First-principles data

LDA predicts that polar orthorhombic (Pca21) ZrO2 with Y on 12.5% of the cation sites, Ti on 6.25% of the cation sites and compensating vacancies on 3.12% of the O sites (stress-free, one quasi-random Zr26Y4Ti2O62 cell) (remark: not checked against measurements; the polar phase is strongly distorted) has a lattice constant a of 5.167 Å, a lattice constant b of 5.059 Å and a lattice constant c of 5.060 Å.
PBEsol gives the anatase polymorph of TiO₂ with 1 O-site vacancy and substitution of 2 Ti by In per 8 formula units (most stable of the configurations tested, unstressed, P1 space group, axes in the ideal anatase setting with a ≤ b) (remark: not checked against measurements; the anatase cell is probably only metastable; the anatase cell is partly reconstructed) a lattice constant a of 3.535 Å, a lattice constant b of 3.763 Å, a lattice constant c of 10.720 Å, a volume per formula unit of 34.61 Å³ and a largest deviation of a cell angle from 90° of 13.5 degrees.